DFT results

rutile SnO2 (P42/mnm), +0.75% biaxial strain in the (100) plane by r²SCAN → calculated min. direct gap 1.648 eV [experimental value: unstrained SnO2 (rutile, P42/mnm): band gap = 3.62 eV (298 K)]
half-Heusler HfPtGe (F4̄3m), +2.4% biaxial strain parallel to (111), zero out-of-plane strain by GGA-PBEsol → calculated min. direct gap 0.750 eV
ScSCl (P6̄m2) by HSE06+D3 → calculated min. direct gap 2.513 eV
tungsten(VI) oxytetrachloride (P1̄) by DD-r2SCANH → calculated min. direct gap 4.232 eV
SrPb₃O₄ (I4mm) by DFT-LDA → calculated min. direct gap 2.287 eV
mercury oxide (P3₂21), [0001] axis strained uniaxially by +2.4% by B3PW91 → calculated min. direct gap 3.155 eV
Ga₄SiO₈ (C2/m) by GGA-PBEsol → calculated min. direct gap 2.630 eV
Sn₂SSe₃ (Pm) by HSE06+D3(BJ) → calculated min. direct gap 1.556 eV